hybrid DFT (HSE06) run on Ti5Au2Al (I4/mmm), neutral Au vacancy, 32-atom cell, from the pure elements (remark: doubtful: it includes the strain energy of another functional's geometry) finished: formation energy = 2.20 eV